At the r2SCAN+rVV10 level, monoclinic Y$_{2}$NiGa [P2$_{1}$/m] shows a magnetic moment per atom of 0.00 μB per atom.

According to r²SCAN, LaAsO3 [P21/m] has an optical dielectric constant calculated with r2SCAN of 4.59.

According to r²SCAN, Gd3ScO [Pm-3m] has an E$_{form}$ of -1.17 eV atom⁻¹.

At the HSE level, monoclinic Ga$_{5}$As$_{3}$Te$_{3}$ [Cm] shows a calculated band gap of 0.85 eV.